Crystal  Space group  System  Functional  Remark  Result
L12 lanthanum tristannide  Pm3̄m  -  r²SCAN  -  near-Fermi-level density of states (DOS, window half-width ≈ 0.4 eV) 0.560 states/eV per atom; highest Gamma-point phonon wavenumber of the calculated cell 141.9 cm^-1
triclinic C₂₄H₁₂Cl₄N₄O₂S₈  P1̄  under 1 GPa  optB88-vdW  -  near-Fermi-level density of states (DOS, window half-width ≈ 0.4 eV) 0.075 states/eV per atom
monoclinic vanadium iron sulfide VFe₅S₈  Pm  biaxially strained by -0.8% in the (001) plane  GGA-PBEsol  -  near-Fermi-level density of states (DOS, window half-width ≈ 0.4 eV) 0.722 states/eV per atom; energy difference ΔE with respect to the unstrained lattice 1.160 meV atom⁻¹; mean biaxial stress (tension positive) -1.573 GPa
Y2Ag2MgGa2  P1  P1 order  r²SCAN+D3(BJ)-ATM  -  near-Fermi-level density of states (DOS, window half-width ≈ 0.4 eV) 0.548 states/eV per atom
cubic Pd₃Mg₇ intermetallic  Im3̄m  -  mBEEF  doubtful  near-Fermi-level density of states (DOS, window half-width ≈ 0.4 eV) 0.350 states/eV per atom
TaRu2Al2Ge  I4/mmm  -  r²SCAN  -  near-Fermi-level density of states (DOS, window half-width ≈ 0.4 eV) 0.394 states/eV per atom
ZrSnTe10  Amm2  at 4 GPa  LDA  -  near-Fermi-level density of states (DOS, window half-width ≈ 0.4 eV) 0.402 states/eV per atom
MnBPb  P21/m  spins up-up-down-down  HSE12s  -  near-Fermi-level density of states (DOS, window half-width ≈ 0.4 eV) 0.382 states/eV per atom; largest local spin magnetic moment μ_spin 3.651 Bohr magnetons
Sc2CrCu9  P4/mmm  on the lattice of Sc2CrNi9  AM05  -  near-Fermi-level density of states (DOS, window half-width ≈ 0.4 eV) 0.662 states/eV per atom; spin polarisation in the vicinity of the Fermi level -3.22 %; largest local spin magnetic moment μ_spin 3.249 Bohr magnetons
rhombohedral Ba₂CoB₂O₆  R3̄m  -  mBEEF  doubtful: the average over energy may be far from the value at the Fermi level itself, and can even change the other way  near-Fermi-level density of states (DOS, window half-width ≈ 0.4 eV) 0.256 states/eV per atom
trigonal niobium platinum sulfide NbPt₃S₈  P3̄m1  biaxially strained by +2.4% in the (0001) plane  LDA  -  near-Fermi-level density of states (DOS, window half-width ≈ 0.4 eV) 0.253 states/eV per atom
CdSn2S3  Cmcm  -  HSE06  -  near-Fermi-level density of states (DOS, window half-width ≈ 0.4 eV) 0.039 states/eV per atom
orthorhombic magnesium iridium carbide MgIr₂C₆  Cmmm  -  MS1  -  near-Fermi-level density of states (DOS, window half-width ≈ 0.4 eV) 0.500 states/eV per atom
Cu2ZnPbTe4  Aem2  on the lattice of Cu2ZnGeTe4  GGA-PBEsol  -  near-Fermi-level density of states (DOS, window half-width ≈ 0.4 eV) 0.380 states/eV per atom
rhombohedral PbSi₇C₃Ge₅  R3m  under 12 GPa  HSE06  -  near-Fermi-level density of states (DOS, window half-width ≈ 0.4 eV) 0.073 states/eV per atom
R-phase NiTi  P3̄  (0001)-plane biaxial strain: +2%, cell clamped out of plane  GGA-PBEsol  -  near-Fermi-level density of states (DOS, window half-width ≈ 0.4 eV) 1.250 states/eV per atom; energy difference ΔE with respect to the unstrained lattice 11.50 meV atom⁻¹; mean biaxial stress (tension positive) 6.674 GPa